DFT results

At the PBEsol level, Ca$_{2}$LaInSe$_{2}$S$_{2}$ (space group P2/m) shows a G$_{VRH}$ of 24.15 GPa, a Young's modulus (Voigt–Reuss–Hill average) of 62.19 GPa, a highest Γ-point phonon frequency of the simulation cell of 231.6 cm-1, a formation energy referenced to the P2/m phases of Ca$_{2}$LaInSe$_{4}$ and Ca$_{2}$LaInS$_{4}$ of 6.871 meV/atom, an isotropic Poisson ratio (VRH) of 0.288 and a longitudinal acoustic velocity (polycrystalline average) of 4.268 km/s. According to LDA, a (100) slab of ordered In$_{0.6}$Ga$_{0.4}$P (space group C2) (slab thickness = 13.5 Å) has an ionization potential (IP) of 4.74 eV. According to LDA, ordered Sn$_{0.5}$Ge$_{0.5}$ (space group C2/m) has a calculated bandgap of 0.00 eV. According to PBEsol, Sr$_{2}$MoO$_{4}$ (space group Fmmm) has a cell volume per atom of 13.8 A^3/atom. At the HSE06 level, a slab cut parallel to the (10$\bar{1}$0) plane of Li$_{3}$LaAs$_{2}$ (about 11 Å thick, with silver in place of the outermost lithium) shows a calculated minimum vertical band gap of 0.760 eV. According to r2SCAN, antiperovskite Co$_{3}$CuN has a unit cell dimension a of 3.725 Å. According to SOGGA11, Mn$_{2}$PtAg (space group F222) has an electronic density of states near the Fermi level (within about 0.4 eV) of 0.615 states/eV per atom, a DOS spin polarization near E$_{F}$ of -37.80 % and a highest spin moment of any atom of 3.841 μ_B. According to MS0, a (100) slab of CsHg$_{2}$GaSe$_{4}$ (space group I222) (slab thickness = 13.3 Å) (remark: doubtful: it includes the strain energy of another functional's geometry) has a surface energy γ of 0.27 J/m². At the PBEsol level, ordered Cs$_{1.5}$Rb$_{0.5}$AgBi (space group Pm) shows a bulk elastic modulus of 14 GPa. At the HSE06 level, a (101) slab of CaLa$_{4}$Au$_{5}$ (space group P4/mmm) (slab thickness = 10.8 Å) (remark: doubtful: it includes the strain energy of another functional's geometry) shows a surface energy γ of 0.98 J/m². At the HSE06 level, an Au atom occupying an Ag lattice site (site 3 of 3) in CoAg (space group P$\bar{3}$m1) (doped with 16.7% gold) shows an electronic density of states near the Fermi level (within about 0.4 eV) of 0.287 states/eV per atom, a DOS spin polarization near E$_{F}$ of -25.88 %, a total spin magnetic moment of the cell of 12.27 μ_B and a highest spin moment of any atom of 2.238 μ_B. According to PET-OMat-S (machine-learned potential), a neutral Al-on-Nb antisite defect (next to 4 Nb and 12 V) in Nb$_{3}$V$_{8}$Al (space group P3m1) (pure-element reservoirs, 36-atom supercell) has an energy of formation of 0.34 eV. According to r²SCAN+rVV10, a F atom occupying a Cl lattice site in Na$_{2}$H$_{4}$BO$_{4}$Cl (space group P4/nmm) (site fraction 1/4) has a ΔE$_{sub}$ of -1.22 eV. At the r²SCAN+SOC level, a Bi atom occupying a Nb lattice site (site 1 of 3) in Nb$_{3}$V$_{2}$CN$_{4}$ (space group P3m1) (site fraction 1/12) shows a ΔE$_{sub}$ of 7.81 eV. At the TASK level, a (110) slab of high-pressure orthorhombic FeP$_{4}$ (slab thickness = 8.9 Å) shows an electron affinity (EA) of 4.37 eV. According to HISS, the (010) surface of Mg2Cd2STe3 (space group Cm) (6.7 Å film) has a calculated minimum vertical band gap of 3.105 eV. At the PBEsol level, a neutral Ir-on-S antisite defect (site 2 of 2) in CuIrS$_{2}$ (space group P2$_{1}$/m) (32-atom supercell) shows a mean outward displacement of first-shell atoms from the defect site of 0.075 Å and a maximum host-atom displacement Δr$_{max}$ of 0.241 Å. According to HSE06, BaHgAsF (space group P4/nmm) has a calculated bandgap of 0.00 eV. According to r²SCAN+SOC, a (010) slab of Hf$_{2}$NbWC$_{4}$ (space group C2/m) (slab thickness = 4.7 Å) has a calculated bandgap of 0.00 eV. At the PBEsol+DMFT level, Mn$_{2}$Fe$_{3}$Al$_{3}$ (space group Immm) shows a maximum PM-phase persistent d-shell moment of 0.619 μ_B, a max. d-shell μ$_{inst}$ of 2.119 μ_B and an effective mass enhancement of 1.586. According to MS0, TiVAs (space group P4/nmm) has an electronic density of states near the Fermi level (within about 0.2 eV) of 0.683 states/eV per atom. At the r2SCAN level, ordered Hg$_{0.4}$Zn$_{0.5}$Cd$_{0.1}$S$_{0.6}$Te$_{0.4}$ (space group Cm) shows a cell volume per atom of 26.1 A^3/atom. At the vdW-DF3-opt2 level, neutral O at an interstitial site in Ta$_{2}$V$_{3}$W (space group R$\bar{3}$m) (24-atom supercell) (remark: doubtful: the average over energy may be far from the value at the Fermi level itself, and can even change the other way) shows an electronic density of states near the Fermi level (within about 0.4 eV) of 0.668 states/eV per atom. According to r2SCAN, a neutral vacancy on the Al sublattice (next to 6 Al, 3 Cr and 3 Ti) in Ti$_{3}$CrAl$_{2}$C$_{2}$ (space group P3m1) (32-atom supercell) has an electronic density of states near the Fermi level (within about 0.4 eV) of 0.435 states/eV per atom, a DOS spin polarization near E$_{F}$ of 1.78 %, a total spin magnetic moment of the cell of 6.616 μ_B and a highest spin moment of any atom of 2.076 μ_B. According to HSE06, N substituting for O in SrZnO2 (space group R-3m) (1 in 14) has a calculated HOMO-LUMO gap of 1.856 eV, a total spin magnetic moment of the cell of 1 μ_B and a highest spin moment of any atom of 0.585 μ_B. According to r2SCAN, TiCu$_{2}$Ni$_{3}$ (space group Imm2) has an isotropic aggregate V$_{S}$ of 3.216 km/s and a Debye temperature from elastic constants of 470.1 K. According to PET-OMAD-S (machine-learned potential), a (100) slab of In$_{2}$GaTe$_{2}$Se (space group Imm2) (slab thickness = 8.4 Å) has a surface energy γ of 0.34 J/m². In the lab, LaAlO3 (R-3c) shows a band gap of 5.6 eV (perovskite). According to RS-DDH, rhombohedral LaAlO$_{3}$ (space group R$\bar{3}$c) has a calculated largest gap near E$_{F}$ of 5.882 eV and a calculated HOMO-LUMO gap of 5.882 eV. According to LDA, an Ag atom occupying a Zn lattice site (next to 1 Al, 8 Au and 5 Zn) in Au$_{5}$Zn$_{4}$Al (space group P4/mmm) (site fraction 1/16) (remark: doubtful: it includes the strain energy of another functional's geometry) has a ΔE$_{sub}$ of 0.25 eV. At the PBEsol level, Pd3Au8 (space group C2/m) shows a bulk elastic modulus of 185 GPa. At the r2SCAN level, a neutral Rh-on-Sc antisite in Sc2Rh6B (space group Fm-3m) (36-atom cell) shows a mean outward displacement of first-shell atoms from the defect site of -0.068 Å and a maximum host-atom displacement Δr$_{max}$ of 0.068 Å. At the r²SCAN+rVV10 level, a W atom occupying an Ir lattice site in A15 Cr$_{3}$Ir (site fraction 1/8) shows an electronic density of states near the Fermi level (within about 0.4 eV) of 1.218 states/eV per atom.